With r2SCAN meta-GGA, we obtain for hafnium palladium germanide (HfPd7Ge2) (space group I4/mmm, No. 139) a closest Pd–Ge contact distance of 2.51 Å, a closest Hf–Pd contact distance of 2.82 Å and a NN Pd–Pd separation of 2.82 Å.
With r²SCAN+rVV10, we obtain for strontium lead telluride (SrPb5Te6) (space group C2/m, No. 12) an E_hull of 11 meV atom⁻¹, an E_coh of 3.44 eV per atom, a crystal density of 7.52 g/cm3 and a heat of formation with spin-orbit effects included of -0.657 eV per atom.
With r2SCAN meta-GGA, we obtain for lithium lead manganese oxide (LiPb2MnO6) (space group R3, No. 146) an average Bader volume per Li atom of 3.2 Å^3, an average Bader volume per Pb atom of 15.9 Å^3, an average Bader volume per Mn atom of 6.6 Å^3 and an average Bader volume per O atom of 12.9 Å^3.
Calculations on BaZnGaF7 (space group P21/c) with r2SCAN meta-GGA yield a m_h* normal to the bc plane of 44 m_0.
With r2SCAN meta-GGA, we obtain for CsGd(SeO4)2 (space group P-3, No. 147) a V/N of 20 Å³/atom.
With r²SCAN+U, we obtain for copper iron fluoride (Cu2FeF9) (space group P-3m1, No. 164) a magnetization M of 0.0 μB/atom.
With r2SCAN meta-GGA, we obtain for intermetallic Zn5Al3 (space group R-3m, No. 166) a DOS at the Fermi level of 0.28 per eV per atom.
Calculations on sodium plutonium telluride (NaPu2Te3) (space group Immm, No. 71) with r²SCAN+rVV10 yield a magnetization M of 1.8 μB/atom.
Calculations on Li3Ce3USe8 (space group R-3m) with r²SCAN+rVV10 yield an electron band mass of 6.10 m_0.
With r²SCAN+rVV10, we obtain for C7H10B2O5 (space group P-1, No. 2) an energy separation between the two highest valence bands of 0.01 eV.
Calculations on hafnium zirconium iridium nitride (Hf2ZrIrN) (space group Cmcm, No. 63) with r2SCAN meta-GGA yield an unsigned quadrupole coupling constant (QCC) of Zr of 24.4 MHz, a Zr NQR frequency ν_NQR (highest line) of 7.30 MHz, a V_zz at the N nucleus of -0.55 ×10²¹ V/m², an asymmetry parameter of the electric field gradient at N of 0.93, an unsigned quadrupole coupling constant (QCC) of N of 0.271 MHz and a N NQR frequency ν_NQR (highest line) of 0.267 MHz.
With r2SCAN meta-GGA, we obtain for Ca2ScSbO6 (space group P21/m, No. 11) an elastic constant C44 of 101 GPa, an elastic constant C55 of 92.9 GPa, an elastic constant C66 of 86.2 GPa, an elastic constant C15 of -3.6 GPa, an elastic constant C25 of 1.7 GPa and an elastic constant C35 of 1.2 GPa.
Calculations on nickel platinum germanide (NiPtGe2) (space group Pmn21, No. 31) with r2SCAN meta-GGA yield a closest Pt–Ge contact distance of 2.41 Å and a closest Ni–Ge contact distance of 2.44 Å.
Calculations on ZnAl2Te4 (zinc aluminum telluride) (space group P-42m, No. 111) with HSE06 hybrid DFT yield a calculated E_g of 2.3 eV.
Calculations on tantalum cobalt boride (TaCoB4) (space group P6/mmm, No. 191) with r2SCAN meta-GGA yield a NN B–B separation of 1.77 Å, a closest Co–B contact distance of 2.23 Å and a closest Ta–B contact distance of 2.41 Å.
With r2SCAN meta-GGA, we obtain for V2H (divanadium hydride) (space group I41/amd, No. 141) a calculated E_g of 0.0 eV. In experiments on VH0.5 (alloy), the band gap is 0 eV (a metal, no gap).